Simulation summary

crystal, case, functional, remark, smallest eigenvalue of the on-site force-constant matrix of Sr [eV/Å²], on-site IFC of Sr (intermediate axis) [eV/Å²], on-site force constant of Sr along the stiffest direction [eV/Å²]
germanium-I, "strontium on a lattice site (SrGe), charge -2, Sr relaxed off the site, like an interstitial beside a vacancy", DFT (r2SCAN), "rough, as an atom is too loosely held to be harmonic", 3.4, 3.4, 11.0